Simulation summary

Crystal	Symmetry	Functional	Remark	Result
Ni2Ga2Se5	P-3m1	LDA	-	average DOS within approximately ±0.2 eV of the Fermi level 0.369 states/eV per atom; G_VRH 24.31 GPa; aggregate Young's modulus Y (VRH) 62.50 GPa; elastic stiffness coefficient c11 119.8 GPa; elastic stiffness coefficient c12 41.92 GPa; elastic stiffness coefficient c13 21.49 GPa
MoMnIrGe	F-43m	PBEsol	doubtful; without LO-TO splitting	highest optical phonon frequency at Γ 242 cm⁻¹
Ni8Al	I4/mmm	PBEsol+SOC	-	average DOS within approximately ±0.2 eV of the Fermi level 1.364 states/eV per atom; maximum local spin moment 0.394 Bohr magnetons; maximum on-site orbital magnetic moment (absolute value) 0.029 Bohr magnetons
Ga2TeSe	P3m1	rev-vdW-DF2	-	elastic stiffness coefficient c33 30.45 GPa; elastic stiffness coefficient c44 10.23 GPa; ν (Hill average) 0.237